Computed values

Crystal & Space group & Theory & Result \\
\hline
Cm2Sn2O7 & Fd-3m, No. 227 & r2SCAN & shortest Sn–O bond length 2.07 angstrom; closest curium–oxygen separation 2.29 angstrom \\
Sc4Ni2RhZn & R-3m, No. 166 & r2SCAN & shortest Sc–Rh bond length 2.73 angstrom; shortest Sc–Ni bond length 2.74 angstrom; shortest Sc–Zn bond length 2.80 angstrom \\
FrAm2Ta3O10 & P4/mmm & r2SCAN & shortest Ta–O bond length 1.77 angstrom; shortest Am–O bond length 2.59 angstrom; shortest Fr–O bond length 3.26 angstrom \\
La21Co8Sn7C12 & Fm-3m & r2SCAN & shortest Co–C bond length 1.86 angstrom; shortest La–C bond length 2.65 angstrom; shortest La–Sn bond length 3.37 angstrom \\
Rb2PdBr3Cl & Amm2, No. 38 & r²SCAN+rVV10 & shortest Pd–Cl bond length 2.34 angstrom; shortest Pd–Br bond length 2.44 angstrom; shortest Rb–Cl bond length 3.31 angstrom \\
La2Ni3Ga5 & Ibam, No. 72 & r2SCAN & shortest Ni–Ga bond length 2.44 angstrom; shortest La–Ni bond length 3.09 angstrom \\
SrGdAgTe2Se & Cmcm & r²SCAN+rVV10 & shortest Ag–Se bond length 2.67 angstrom; shortest Ag–Te bond length 2.77 angstrom; shortest Gd–Se bond length 2.96 angstrom; shortest Sr–Se bond length 3.15 angstrom \\
La5Pd2Ge5 & C2/m, No. 12 & r2SCAN & shortest Pd–Ge bond length 2.61 angstrom; shortest Ge–Ge bond length 2.94 angstrom; shortest La–Ge bond length 3.09 angstrom; shortest La–Pd bond length 3.14 angstrom \\